We ran r2SCAN on an O atom (bonded to 4 In; 3.78 Å from the defect) at interstitial H (charge -1; as a hydroxyl; nearest metals In at 2.5 Å, In at 2.7 Å, In at 2.8 Å, In at 2.8 Å and In at 3.1 Å) in amorphous indium zinc oxide with an atomic In:Zn ratio of 1:1 (remark: such values missed their lab check; a learned potential made the glass; it may ionize in a larger cell; metals trap two of the electrons, and in HSE06 such forms are almost never as stable as charge +1) and found that its oxygen-17 quadrupolar coupling C_Q is -3.10 MHz and its η (EFG) is 0.81. We ran r2SCAN on an O atom (bonded to 3 In and 1 Zn at 2.02 to 2.25 Å) in amorphous multicomponent oxide with In, Ga and Zn cations in a mole ratio of 3:1:1 (no defects, quench #7) (remark: such values missed their lab check; a learned potential made the glass) and found that its oxygen-17 quadrupolar coupling C_Q is 2.62 MHz and its η (EFG) is 0.62. When an O atom (of a hydroxyl; neighbours Ga at 1.85 Å (which has 4 O), Zn at 2.00 Å (4 O); H at 0.974 Å; 0.97 Å from the defect) at interstitial H (charge +1; as a hydroxyl; nearest metals Ga at 2.4 Å, Zn at 2.5 Å, Ga at 3.2 Å, Ga at 3.3 Å and In at 3.4 Å) in amorphous InGaZnO4 (cooled at 270 K/ps) is calculated with r2SCAN (remark: such values missed their lab check; a learned potential made the glass), the oxygen-17 quadrupolar coupling C_Q is -6.34 MHz and the η (EFG) is 0.55. We ran LAK on r2SCAN geometries on an O atom (bonded to 3 Zn; 2.30 Å from the defect) at interstitial H (charge +1; as a hydroxyl; nearest metals Ga at 2.4 Å, Zn at 2.6 Å, Zn at 2.7 Å, In at 2.7 Å and Ga at 3.0 Å) in amorphous multicomponent oxide with In, Ga and Zn cations in a mole ratio of 2:1:3 (remark: such values missed their lab check; a learned potential made the glass) and found that its oxygen-17 quadrupolar coupling C_Q is 3.43 MHz. We ran HSE06 on r2SCAN geometries on an O atom (bonded to 1 In, 2 Ga and 1 Zn at 1.87 to 2.28 Å) in amorphous multicomponent oxide with In, Ga and Zn cations in a mole ratio of 1:3:6 (no defects, quench #6) (remark: such values missed their lab check; a learned potential made the glass) and found that its oxygen-17 quadrupolar coupling C_Q is -1.82 MHz. We ran HSE06 on r2SCAN geometries on an O atom (bonded to 3 Ga; to 2 Ga and 1 Zn without the defect; 3.98 Å from the defect) at an O vacancy (charge +2; the missing O was bonded to 2 Ga and 1 Zn; nearest metals Zn at 1.6 Å, Ga at 2.2 Å, Ga at 2.6 Å, Zn at 3.2 Å and Ga at 3.3 Å) in amorphous gallium zinc oxide with an atomic Ga:Zn ratio of 1:1 (remark: such values missed their lab check; a learned potential made the glass; includes a lasting rearrangement of the glass) and found that its oxygen-17 quadrupolar coupling C_Q is 4.95 MHz. When an O atom (bonded to 1 In, 1 Ga and 1 Zn; 2.62 Å from the defect) at an O vacancy (charge +2; the missing O was bonded to 1 In, 1 Ga and 2 Zn; nearest metals Ga at 1.9 Å, Zn at 2.3 Å, Zn at 2.3 Å, In at 2.8 Å and Zn at 3.4 Å) in amorphous multicomponent oxide with In, Ga and Zn cations in a mole ratio of 1:3:2 is calculated with LAK on r2SCAN geometries (remark: such values missed their lab check; a learned potential made the glass), the oxygen-17 quadrupolar coupling C_Q is 4.95 MHz. We ran HSE06 on r2SCAN geometries on an O atom (bonded to 3 Ga at 1.85 to 2.10 Å) (the lower in coupling of 2 such) in amorphous In-Ga oxide (In:Ga = 1:5) (defect-free, quenched sample 6) (remark: such values missed their lab check; a learned potential made the glass) and found that its oxygen-17 quadrupolar coupling C_Q is 4.38 MHz. We ran HSE06 on r2SCAN geometries on an O atom (neighbours Zn at 2.02 Å (which has 4 O), In at 2.15 Å (6 O), Zn at 2.16 Å (4 O), In at 2.26 Å (6 O); 3.03 Å from the defect) at interstitial H (charge -1; as H on metal; nearest metals Zn at 1.6 Å, Zn at 2.2 Å, Zn at 2.7 Å, In at 2.8 Å and Zn at 3.0 Å) in amorphous indium zinc oxide with an atomic In:Zn ratio of 2:1 (remark: such values missed their lab check; a learned potential made the glass; usually not the lowest form at this charge; includes a lasting rearrangement of the glass) and found that its oxygen-17 quadrupolar coupling C_Q is 3.84 MHz and its η (EFG) is 0.44. We ran LAK on r2SCAN geometries on an O atom (bonded to 3 Ga; 3.46 Å from the defect) at an O vacancy holding two H (charge +2; as one H on metal and a hydroxyl; the missing O was bonded to 2 Ga and 2 Zn; nearest metals Ga at 1.7 Å, Ga at 2.3 Å, Zn at 2.4 Å, Zn at 2.5 Å and Ga at 3.5 Å) in amorphous gallium zinc oxide with an atomic Ga:Zn ratio of 2:1 (remark: such values missed their lab check; a learned potential made the glass) and found that its oxygen-17 quadrupolar coupling C_Q is 6.06 MHz. When an O atom (bonded to 3 In and 1 Ga; 3.06 Å from the defect) at interstitial H (charge -1; as H on metal; nearest metals Ga at 1.7 Å, In at 1.9 Å, Ga at 3.1 Å, Ga at 3.2 Å and In at 3.2 Å) in amorphous indium gallium oxide with an atomic In:Ga ratio of 1:2 is calculated with HSE06 on r2SCAN geometries (remark: such values missed their lab check; a learned potential made the glass; usually not the lowest form at this charge; includes a lasting rearrangement of the glass), the oxygen-17 quadrupolar coupling C_Q is -1.08 MHz. We ran HSE06 on r2SCAN geometries on an O atom (bonded to 1 In and 2 Ga at 1.85 to 2.31 Å) in amorphous multicomponent oxide with In, Ga and Zn cations in a mole ratio of 3:2:1 (no defects, quench #5) (remark: such values missed their lab check; a learned potential made the glass; the sign means little, as η is near 1) and found that its oxygen-17 quadrupolar coupling C_Q is 4.06 MHz. We ran HSE06 on r2SCAN geometries on an O atom (bonded to 4 Zn; 3.26 Å from the defect) at an O vacancy holding one H (charge +1; as H on metal; the missing O was bonded to 4 Zn; nearest metals Zn at 1.9 Å, Zn at 1.9 Å, Zn at 2.1 Å, Zn at 2.6 Å and Zn at 3.2 Å) in amorphous In-Zn oxide (In:Zn = 1:5) (remark: such values missed their lab check; a learned potential made the glass; the sign means little, as η is near 1) and found that its oxygen-17 quadrupolar coupling C_Q is 2.68 MHz. We ran r2SCAN on an O atom (bonded to 1 Ga and 3 Zn; to 1 Ga and 2 Zn without the defect; 2.74 Å from the defect) at an O vacancy holding two H (charge 0; as two H on metals; the missing O was bonded to 1 Ga and 3 Zn; nearest metals Ga at 1.6 Å, Zn at 2.1 Å, Zn at 2.2 Å, Zn at 3.0 Å and Zn at 3.5 Å) in amorphous gallium zinc oxide with an atomic Ga:Zn ratio of 1:5 (remark: such values missed their lab check; a learned potential made the glass; includes a lasting rearrangement of the glass) and found that its oxygen-17 quadrupolar coupling C_Q is -1.13 MHz and its η (EFG) is 0.63. We ran LAK on r2SCAN geometries on an O atom (bonded to 2 Ga and 1 Zn; 2.67 Å from the defect) at an O vacancy with one H 2.2 Å away (charge -1; as H on metal; the missing O was bonded to 2 Ga and 1 Zn; the metals nearest to the vacant site are Ga at 1.4 Å, Ga at 1.6 Å, Zn at 2.4 Å, Ga at 2.7 Å and Zn at 3.1 Å) in amorphous gallium zinc oxide with an atomic Ga:Zn ratio of 5:1 (remark: such values missed their lab check; a learned potential made the glass; metals trap two of the electrons) and found that its oxygen-17 quadrupolar coupling C_Q is 5.40 MHz. We ran LAK on r2SCAN geometries on an O atom (bonded to 2 In and 1 Ga; 3.89 Å from the defect) at an O vacancy (charge +2; the missing O was bonded to 1 In and 2 Ga; nearest metals Ga at 1.9 Å, Ga at 2.1 Å, In at 2.4 Å, In at 3.4 Å and In at 3.6 Å) in amorphous indium gallium oxide with an atomic In:Ga ratio of 1:1 (remark: such values missed their lab check; a learned potential made the glass; the sign means little, as η is near 1) and found that its oxygen-17 quadrupolar coupling C_Q is -4.25 MHz. We ran HSE06 on r2SCAN geometries on an O atom (bonded to 2 In and 1 Zn; 2.87 Å from the defect) at interstitial H (charge -1; as H on metal; nearest metals Zn at 1.7 Å, In at 2.0 Å, Zn at 2.5 Å, Zn at 3.2 Å and In at 3.3 Å) in amorphous indium zinc oxide with an atomic In:Zn ratio of 5:1 (remark: such values missed their lab check; a learned potential made the glass; usually not the lowest form at this charge) and found that its oxygen-17 quadrupolar coupling C_Q is 4.36 MHz. When an O atom (bonded to 1 In and 3 Zn; 3.02 Å from the defect) at an O vacancy (charge 0; the missing O was bonded to 2 In and 1 Zn; nearest metals Zn at 1.6 Å, In at 1.7 Å, In at 1.8 Å, In at 3.3 Å and Zn at 3.6 Å) in amorphous indium zinc oxide with an atomic In:Zn ratio of 1:2 is calculated with r2SCAN (remark: such values missed their lab check; a learned potential made the glass; the sign means little, as η is near 1), the oxygen-17 quadrupolar coupling C_Q is -2.36 MHz and the η (EFG) is 0.90. When an O atom (bonded to 4 In; 2.92 Å from the defect) at interstitial H (charge -1; as a hydroxyl; nearest metals In at 2.4 Å, In at 2.5 Å, In at 2.7 Å, In at 2.9 Å and In at 2.9 Å) in amorphous form of In2O3 is calculated with r2SCAN (remark: such values missed their lab check; a learned potential made the glass; it may ionize in a larger cell; metals trap two of the electrons, and in HSE06 such forms are almost never as stable as charge +1; includes a lasting rearrangement of the glass), the oxygen-17 quadrupolar coupling C_Q is -1.06 MHz and the η (EFG) is 0.79. When an O atom (bonded to 3 In and 1 Zn; 2.93 Å from the defect) at an O vacancy (charge 0; the missing O was bonded to 1 In and 2 Ga; nearest metals In at 1.3 Å, Ga at 1.8 Å, Ga at 2.4 Å, In at 3.3 Å and Zn at 3.5 Å) in amorphous In-Ga-Zn oxide (In:Ga:Zn = 2:3:1) is calculated with r2SCAN (remark: such values missed their lab check; a learned potential made the glass), the oxygen-17 quadrupolar coupling C_Q is -2.89 MHz and the η (EFG) is 0.47. We ran LAK on r2SCAN geometries on an O atom (bonded to 2 In and 2 Ga; to 2 In and 1 Ga without the defect; 2.80 Å from the defect) at an O vacancy holding two H (charge 0; as two H on metals; the missing O was bonded to 2 Ga and 1 Zn; nearest metals Ga at 1.7 Å, Zn at 2.6 Å, Ga at 2.6 Å, Ga at 3.1 Å and Ga at 3.1 Å) in amorphous In-Ga-Zn oxide (In:Ga:Zn = 1:2:1) (remark: such values missed their lab check; a learned potential made the glass; includes a lasting rearrangement of the glass) and found that its oxygen-17 quadrupolar coupling C_Q is 2.41 MHz. When an O atom (bonded to 3 In at 2.05 to 2.13 Å) in amorphous In-Ga oxide (In:Ga = 3:1) (defect-free, quenched sample 8) is calculated with HSE06 on r2SCAN geometries (remark: such values missed their lab check; a learned potential made the glass), the oxygen-17 quadrupolar coupling C_Q is 5.63 MHz. When an O atom (bonded to 3 Ga; 2.55 Å from the defect) at an O vacancy holding one H (charge +1; as H on metal; the missing O was bonded to 3 Ga; nearest metals Ga at 1.9 Å, Ga at 2.2 Å, Ga at 2.6 Å, Ga at 2.7 Å and Ga at 2.9 Å) in amorphous form of Ga2O3 is calculated with LAK on r2SCAN geometries (remark: such values missed their lab check; a learned potential made the glass), the oxygen-17 quadrupolar coupling C_Q is 4.73 MHz. We ran r2SCAN on an O atom (bonded to 4 Zn; 2.59 Å from the defect) at interstitial H (charge -1; as H on metal; nearest metals Zn at 1.8 Å, Ga at 1.8 Å, Zn at 2.2 Å, Zn at 2.5 Å and Zn at 2.7 Å) in amorphous multicomponent oxide with In, Ga and Zn cations in a mole ratio of 1:1:4 (remark: such values missed their lab check; a learned potential made the glass; usually not the lowest form at this charge) and found that its oxygen-17 quadrupolar coupling C_Q is 1.69 MHz and its η (EFG) is 0.48. We ran r2SCAN on an O atom (bonded to 1 Ga and 3 Zn; 3.32 Å from the defect) at interstitial H (charge -1; as a hydroxyl; nearest metals Zn at 2.4 Å, Zn at 2.5 Å, Ga at 2.6 Å, Zn at 2.7 Å and Ga at 3.2 Å) in amorphous Ga-Zn oxide (Ga:Zn = 1:2) (remark: such values missed their lab check; a learned potential made the glass; the structure isn't a minimum in HSE06; metals trap two of the electrons, and in HSE06 such forms are almost never as stable as charge +1; includes a lasting rearrangement of the glass) and found that its oxygen-17 quadrupolar coupling C_Q is -2.78 MHz and its η (EFG) is 0.48. When an O atom (bonded to 3 In; to 3 In and 1 Ga without the defect; 1.87 Å from the defect) at an O vacancy (charge +2; the missing O was bonded to 2 In and 2 Ga; nearest metals In at 1.8 Å, Ga at 2.1 Å, In at 2.2 Å, Ga at 2.6 Å and Ga at 3.4 Å) in amorphous indium gallium oxide with an atomic In:Ga ratio of 2:1 is calculated with r2SCAN (remark: such values missed their lab check; a learned potential made the glass; includes a lasting rearrangement of the glass), the oxygen-17 quadrupolar coupling C_Q is 4.51 MHz and the η (EFG) is 0.53. We ran LAK on r2SCAN geometries on an O atom (bonded to 3 Ga; 3.48 Å from the defect) at interstitial H (charge -1; as a hydroxyl; nearest metals Ga at 2.4 Å, Ga at 2.5 Å, In at 2.5 Å, Ga at 3.3 Å and Ga at 3.5 Å) in amorphous multicomponent oxide with In, Ga and Zn cations in a mole ratio of 1:4:1 (remark: such values missed their lab check; a learned potential made the glass; the structure isn't a minimum in HSE06; metals trap two of the electrons, and in HSE06 such forms are almost never as stable as charge +1; includes a lasting rearrangement of the glass) and found that its oxygen-17 quadrupolar coupling C_Q is 6.02 MHz. We ran HSE06 on r2SCAN geometries on an O atom (bonded to 4 In; 3.66 Å from the defect) at an O vacancy (charge +2; the missing O was bonded to 4 In; nearest metals In at 2.3 Å, In at 2.5 Å, In at 2.5 Å, In at 3.1 Å and In at 3.6 Å) in amorphous multicomponent oxide with In, Ga and Zn cations in a mole ratio of 10:1:1 (remark: such values missed their lab check; a learned potential made the glass) and found that its oxygen-17 quadrupolar coupling C_Q is -1.57 MHz. We ran r2SCAN on an O atom (bonded to 1 In, 1 Ga and 1 Zn at 1.82 to 2.12 Å) in amorphous multicomponent oxide with In, Ga and Zn cations in a mole ratio of 1:1:2 (no defects, quench #7) (remark: such values missed their lab check; a learned potential made the glass) and found that its oxygen-17 quadrupolar coupling C_Q is 5.38 MHz and its η (EFG) is 0.40.